| crystal | case | theory | remark | result |
|---|---|---|---|---|
| C-doped Si (Fd-3m, 9.2×10²⁰ cm⁻³, 1.85 at.% substitutional C) | neutral dopants in a periodic supercell, undoped r2SCAN lattice parameters, without SOC | LAK on r²SCAN geometries | not checked against measurements | dopant-induced shift of the lowest CBM sublevel -0.013 eV; spectral weight carried by the lowest level arising from the conduction-band-edge splitting 88 %; shift of the second-lowest split CBM level upon doping 0.186 eV; unfolding weight of the second CBM sublevel in order of increasing energy 9 % |
| 3C-SiC (space group F-43m) with 1.56% of the C atoms replaced by P (7.6×10²⁰ cm⁻³) | neutral dopants in a periodic supercell, undoped r2SCAN lattice parameters, without SOC | r2SCAN | not checked against measurements | dopant-induced shift of the lowest CBM sublevel -0.177 eV; spectral weight carried by the lowest level arising from the conduction-band-edge splitting 33 %; shift of the second-lowest split CBM level upon doping -0.006 eV; unfolding weight of the second CBM sublevel in order of increasing energy 67 % |
| R3m InGaZnO₄ with 25% of the Zn atoms replaced by W (3.1×10²¹ cm⁻³) | gallium and zinc occupying different crystal layers, neutral dopant superlattice, r2SCAN cell parameters of the undoped host, site symmetry m (Cs), SOC excluded | LAK on r²SCAN geometries | not checked against measurements; another form is close in energy, and other methods may prefer it; its carriers are neither clearly free nor bound; the conduction band edge is ill-defined | shift ΔE of the lowest CBM-derived majority-spin level upon doping -0.350 eV; percentage spectral weight in the lowest-lying majority-spin level of the split conduction band bottom 78 %; doping-induced conduction band edge shift ΔEc for the second split level from the bottom (majority spin) 0.314 eV; spectral weight of the second-lowest level into which the conduction band edge splits (majority spin) 11 %; shift on doping of the third-lowest level into which the conduction band edge splits (majority spin) 1.459 eV; spectral weight of the third-lowest level into which the conduction band edge splits (majority spin) 8 % |
| 3C-SiC (space group F-43m) with 0.926% of the Si atoms replaced by N (4.5×10²⁰ cm⁻³) | periodic doping, neutral charge state, lattice vectors held at pristine r2SCAN values, 3m symmetry at the dopant, SOC off | LAK on r²SCAN geometries | not checked against measurements | shift upon doping of the lowest component of the split minority-spin CBM -0.029 eV; spectral weight of the lowest level of the split conduction band edge (minority spin) 29 %; doping-induced shift of the second-lowest level of the split conduction band edge (minority spin) 0.041 eV; spectral weight of the 2nd-lowest sublevel of the split CB edge for minority spin 66 % |